| crystal | symmetry | functional | remark | result |
|---|---|---|---|---|
| Sr4CrFeO6 | C2/m, #12 | DFT-r2SCAN | not the ground state; doubtful: the run may have ended in a false, metastable or unconverged electronic or spin state | volume 15 Å³/atom |
| BeSnSb2 | I-42d, #122 | WC | doubtful: it includes the strain energy of another functional's geometry | formation energy 0.0 eV/atom |